First-principles data

Within DFT-PBEsol, the Hg_In defect in CuPt-type InAlP₂ (1 in 7) is found to have a lattice constant a of 3.989 Å, a lattice constant c of 19.79 Å, a mean distance from the doped site to its 4 nearest neighbours of 2.506 Å and a change in volume per atom of -0.386 %. Sn substituting for Ga in calcite-type GaBO3 in R-3c (1 in 8) was studied in rVV10, where its net spin moment of the cell equals 0.924 μB and its largest spin moment on one atom equals 0.365 μB. SnGe₂CSi₈ in C2, #5 was studied in PET-OMAD-S (machine-learned potential), where its longitudinal speed of sound in a polycrystal equals 6.579 km/s, its transverse speed of sound in a polycrystal equals 3.680 km/s and its elastic Debye temperature equals 454.2 K. The (110) facet of gamma-copper(I) chloride (7.7 Å film) was studied in PET-MAD-S 1.6+D3(BJ) (machine-learned potential) (remark: doubtful: the cells may differ in a second way, such as a distortion that only some of them made, so their differences needn't come from the stated change), where its surface energy equals 0.2 J/m². Ge₃CSi₁₂ in R3, #146 was studied in DFT-PBE, where its volume equals 18 Å³ per atom. Within vdW-DF-C09, Sr₂TeS in P4/mmm, #123 is found to have a volume of 32 Å³ per atom. La₃Se₂S in Immm, #71 was studied in PW91, where its density of states within about 0.4 eV of the Fermi level equals 0.601 states/eV per atom. The (110) surface of chalcopyrite CuGaSe2 in I-42d (7.9 Å film) was studied in PW91, where its calculated band gap equals 1.3 eV. When bulk CuGaSe2 (I-42d) is measured, the band gap is 1.6 eV. Within AM05, the (101̄0) facet of NiAs-type magnesium telluride (18.3 Å film) is found to have a surface energy of 0.5 J/m². The neutral V_Ni defect (site 3 of 4) in Ti₃CoNi₄Si₄ in Pm, #6 (24-atom cell) was studied in DFT-r2SCAN, where its density of states within about 0.4 eV of the Fermi level equals 0.686 states/eV per atom. The In_Pb defect in PbB₂SiO₆ in R3̄, #148 (1 in 4) was studied in DFT-PBE, where its lattice constant a equals 4.733 Å, its lattice constant c equals 16.35 Å, its mean distance from the doped site to its 6 nearest neighbours equals 2.540 Å and its change in volume per atom equals -1.306 %. Within PBE+D3(BJ), the neutral V_Te defect in Ga₂TeSe in P6̄m2, #187 (32-atom cell) is found to have a calculated gap between filled and empty levels of 0.163 eV.